DFT results

Calculations on ZrHgTe₂ (space group R3̄m, No. 166) with r2SCAN yield a density of states N(E) averaged over approximately E_F ± 0.2 eV of 0.160 states/eV per atom and a mean carrier speed at the Fermi energy of 3.781 10⁵ m/s. With PBEsol, we obtain for α-VIr (space group Cmmm, No. 65) (remark: doubtful: the average over energy may be far from the value at the Fermi level itself, and can even change the other way) a density of states N(E) averaged over approximately E_F ± 0.2 eV of 0.669 states/eV per atom. With HSE06, we obtain for WZr3Si3Ge (space group Pm) (on the lattice of WTi3Si3Ge) a density of states N(E) averaged over approximately E_F ± 0.2 eV of 0.379 states/eV per atom. Calculations on Rb₂NbF₄ (space group I4/mmm, No. 139) (on the lattice of Cs2NbF4) with LDA yield a density of states N(E) averaged over approximately E_F ± 0.2 eV of 0.751 states/eV per atom. With MGGAC, we obtain for ZrTi2AgN (space group P4/mmm) (+2% uniaxial strain along [110]) a density of states N(E) averaged over approximately E_F ± 0.2 eV of 0.777 states/eV per atom. With r²SCAN+D3(BJ), we obtain for HfZr₂Se₃Te₃ (space group P3m1, No. 156) (at 1.5 GPa) a density of states N(E) averaged over approximately E_F ± 0.2 eV of 0.192 states/eV per atom. Calculations on BeCu₂ (space group I4/mmm, No. 139) with AM05 yield a density of states N(E) averaged over approximately E_F ± 0.2 eV of 0.259 states/eV per atom, a direction-averaged Drude plasma frequency of 8.564 eV, an in-plane Drude plasma frequency of 8.934 eV, a Drude plasma energy ħω_p along the c axis of 7.772 eV, a directionally averaged resistivity–mean free path product of 7.158 10⁻¹⁶ Ω m² and a basal-plane resistivity scaling figure of merit (ρ_0λ) of 6.565 10⁻¹⁶ Ω m². With BEEF-vdW, we obtain for SrCu2GeP (space group I4mm) (on the lattice of SrPd2GeP) a density of states N(E) averaged over approximately E_F ± 0.2 eV of 0.275 states/eV per atom. Calculations on MoAs₂ (space group C2/m, No. 12) (+2.25% shear strain between [001] and [010]) with PBEsol yield a density of states N(E) averaged over approximately E_F ± 0.2 eV of 0.346 states/eV per atom, an energy relative to the unstrained structure of 1.986 meV atom⁻¹ and a stress in shear of 1.724 GPa. Calculations on CaRu₂GeAs (space group I4mm, No. 107) with HSE06 yield a density of states N(E) averaged over approximately E_F ± 0.2 eV of 0.376 states/eV per atom, an arithmetic mean of the Voigt and Reuss shear moduli of 69.20 GPa, a VRH Young's modulus of 173.7 GPa, a c11 of 251.0 GPa, a c12 of 74.46 GPa and a c13 of 67.17 GPa. With HSE06, we obtain for Ti2As (space group P4/nmm) (on the lattice of Sc2As) a density of states N(E) averaged over approximately E_F ± 0.2 eV of 0.791 states/eV per atom. With r²SCAN+SOC, we obtain for MgRh2In (space group P4/mmm) a density of states N(E) averaged over approximately E_F ± 0.2 eV of 0.335 states/eV per atom and a mean carrier speed at the Fermi energy of 6.654 10⁵ m/s. Calculations on Ta₂Pd (space group P4/nmm, No. 129) (+2.25% shear strain between [001] and [100]) with rVV10 yield a density of states N(E) averaged over approximately E_F ± 0.2 eV of 0.824 states/eV per atom. Calculations on Si₃CSn₂ (space group Imm2, No. 44) (+1.5% biaxial strain in the (100) plane) with SCAN yield a density of states N(E) averaged over approximately E_F ± 0.2 eV of 0.160 states/eV per atom. With HSEsol, we obtain for Sc₂TiGa (space group P4/mmm, No. 123) (on the lattice of Sc2HfGa) a density of states N(E) averaged over approximately E_F ± 0.2 eV of 0.730 states/eV per atom and a mean carrier speed at the Fermi energy of 3.901 10⁵ m/s. Calculations on CoGe (space group Pnma) (-3% biaxial strain in the (010) plane) with vdW-DF-cx yield a density of states N(E) averaged over approximately E_F ± 0.2 eV of 0.816 states/eV per atom.